Calculated properties

According to linear response in r²SCAN, Ti2Nb3B2 (space group Pmmn, orthorhombic) (spin-orbit: if heavy) has a λ of 0.83. At the DFT (r2SCAN) level, Ba8Al16O31 (space group C2, monoclinic) shows a magnetic moment of 0.00 μB/atom. At the hybrid DFT (HSE06) level, IrPtP4 (space group P21/c) shows a calculated smallest direct band-gap energy E_g,dir of 1.31 eV and a calculated band-gap energy (incl. SOC) of 0.96 eV. According to Boltzmann equation in r²SCAN+rVV10, Ag2MgSiSe4 (space group I-42m, tetragonal) has a fraction of the phonon thermal conductivity carried by interband tunneling at 300 K (r2SCAN BTE) of 27.11 %, a lattice thermal conductivity anisotropy ratio κ_max/κ_min at 300 K (BTE, r2SCAN) of 1.62, a r2SCAN BTE phonon thermal conductivity κ_ph in the direction of poorest heat conduction at 300 K of 0.46 W/(m K), a ⟨Γ/ω⟩ (phonon BTE, r2SCAN, 300 K) of 7.98 % and a direction-averaged lattice contribution to the thermal conductivity at 300 K from Boltzmann transport theory at the r2SCAN level of 0.65 W/(m K). According to DFT (r2SCAN), WO3 (space group P212121) has a high-frequency dielectric constant ε_∞ (r2SCAN) of 5.24. Experiment gives WO3 (P21/c) an electronic permittivity of 5 (300 K). At the r²SCAN+U level, Ti8O13 (space group R-3, rhombohedral) shows a formation energy of -3.17 eV per atom. At the DFT (r2SCAN) level, BaZn2Sb2 (space group Pnma, orthorhombic) shows a magnetic moment of 0.00 μB/atom. At the DFT (r2SCAN) level, Ag2MgSiO4 (space group I-4) shows a density ρ of 5.32 g/cc, a ΔE vs. competing phases of 32 meV per atom and a cohesive energy E_c of 4.88 eV per atom.